{"formula": "Ga2V6C", "sg": "No. 139", "xc": "r2SCAN meta-GGA", "average volume per atom [Å³/atom]": 12.8}
{"formula": "Ir2VTiY", "sg": "No. 119", "xc": "HSE06 hybrid DFT", "formation energy [eV/atom]": -0.83}
{"formula": "PdRuHf2P2", "sg": "No. 122", "xc": "r2SCAN meta-GGA", "effective mass of electrons [m_e]": 0.45}
{"formula": "MgCu5Sn", "sg": "P4/mmm", "xc": "HSE06 hybrid DFT", "theoretical energy band gap [eV]": 0.00}